HfV2Fe9 (space group R-3m)
functional: r2SCAN meta-GGA
atomic volume: 13.2 Å³ per atom

Cs2LiTlCl6 (space group Fm-3m)
functional: r²SCAN+rVV10
atomic volume: 27.6 Å³ per atom

Ba2Ni2In3 (space group C2/m)
functional: r2SCAN meta-GGA
elastic constant C11: 73.5 GPa
elastic constant C12: 33.8 GPa
elastic constant C13: 26.0 GPa
elastic constant C22: 83.8 GPa
elastic constant C23: 49.5 GPa
elastic constant C33: 75.2 GPa

Na5AtBr4 (space group C2/m)
functional: HSE06 hybrid DFT
computed smallest direct gap: 3.86 eV
computed E_g (with SOC): 3.31 eV
computed direct gap E_g,dir with spin-orbit coupling included: 3.31 eV

YNbFe4 (space group F-43m)
functional: r2SCAN meta-GGA
local magnetic moment on Y: -0.37 Bohr magnetons
local magnetic moment on Nb: -1.32 Bohr magnetons
local magnetic moment on Fe: 2.56 Bohr magnetons

Ag2ScSn3Te6 (space group C2/m)
functional: r²SCAN+rVV10
atomic volume: 28.5 Å³ per atom

Sr8P5H (space group I-4)
functional: r²SCAN+rVV10
n(P 3p) per atom summed over filled states: 4.9
barycentre of the filled part of the P 3p band referenced to the valence band edge E_v: -1.02 eV
n(H 1s) per atom summed over filled states: 1.6
barycentre of the filled part of the H 1s band referenced to the valence band edge E_v: -3.05 eV

BaMgSbF7 (space group P21/c)
functional: r2SCAN meta-GGA
electron DOS mass m_de: 2.2 m0
N_c at 300 K: 8.4e+19 cm⁻³
gap to the next-higher conduction band: 0.14 eV
effective mass of holes: 10 m0
m_h* (DOS): 9.3 m0
effective DOS N_v (T = 300 K): 7.1e+20 cm⁻³